Calculated properties

La1 Ni1 Sn2 (space group Cmcm) by r2SCAN -> average volume of lanthanum atoms by Bader partitioning 23.9 Å3, average volume of nickel atoms by Bader partitioning 16.7 Å3, average volume of tin atoms by Bader partitioning 26.8 Å3
Rh4AsP (space group P4/mmm) by r2SCAN -> average volume of rhodium atoms by Bader partitioning 15.7 Å3, average volume of arsenic atoms by Bader partitioning 13.1 Å3, average volume of phosphorus atoms by Bader partitioning 11.9 Å3
Ag1 La1 S3 Sr1 (space group Pnma) by r2SCAN+rVV10 -> average volume of silver atoms by Bader partitioning 19.5 Å3, average volume of strontium atoms by Bader partitioning 19.2 Å3, average volume of lanthanum atoms by Bader partitioning 20.7 Å3, average volume of sulfur atoms by Bader partitioning 29.3 Å3
Al2Si2O5(OH)4 (space group P1) by r2SCAN+rVV10 -> average volume of aluminum atoms by Bader partitioning 3.2 Å3, average volume of hydrogen atoms by Bader partitioning 2.3 Å3, average volume of silicon atoms by Bader partitioning 2.7 Å3, average volume of oxygen atoms by Bader partitioning 15.5 Å3
CoNiGa2 (space group P4/mmm) by r2SCAN -> average volume of cobalt atoms by Bader partitioning 11.9 Å3, average volume of nickel atoms by Bader partitioning 12.1 Å3, average volume of gallium atoms by Bader partitioning 11.7 Å3
C17H15N3S2 (space group P-1) by r2SCAN+rVV10 -> average volume of carbon atoms by Bader partitioning 10.3 Å3, average volume of hydrogen atoms by Bader partitioning 6.3 Å3, average volume of nitrogen atoms by Bader partitioning 13.0 Å3, average volume of sulfur atoms by Bader partitioning 28.4 Å3
Cr2 Ni1 O8 Rb1 (space group P-3) by r2SCAN+U -> average volume of rubidium atoms by Bader partitioning 25.1 Å3, average volume of nickel atoms by Bader partitioning 7.4 Å3, average volume of chromium atoms by Bader partitioning 7.3 Å3, average volume of oxygen atoms by Bader partitioning 15.7 Å3
C30H26F8S2 (space group P-1) by r2SCAN+rVV10 -> average volume of carbon atoms by Bader partitioning 8.7 Å3, average volume of hydrogen atoms by Bader partitioning 6.7 Å3, average volume of sulfur atoms by Bader partitioning 23.7 Å3, average volume of fluorine atoms by Bader partitioning 15.4 Å3
HoRuGe (space group Pnma) by r2SCAN -> average volume of holmium atoms by Bader partitioning 15.8 Å3, average volume of ruthenium atoms by Bader partitioning 20.8 Å3, average volume of germanium atoms by Bader partitioning 18.4 Å3
N6 Ti5 Zr1 (space group C2/m) by r2SCAN -> average volume of zirconium atoms by Bader partitioning 10.4 Å3, average volume of titanium atoms by Bader partitioning 7.9 Å3, average volume of nitrogen atoms by Bader partitioning 11.6 Å3
La2 Mg1 Mn1 Se5 (space group Cmc2_1) by r2SCAN -> average volume of lanthanum atoms by Bader partitioning 21.8 Å3, average volume of magnesium atoms by Bader partitioning 6.2 Å3, average volume of manganese atoms by Bader partitioning 13.5 Å3, average volume of selenium atoms by Bader partitioning 31.9 Å3
Cs3 I6 In2 Tl1 (space group C2/m) by r2SCAN+rVV10 -> average volume of cesium atoms by Bader partitioning 41.6 Å3, average volume of thallium atoms by Bader partitioning 35.0 Å3, average volume of indium atoms by Bader partitioning 34.1 Å3, average volume of iodine atoms by Bader partitioning 57.2 Å3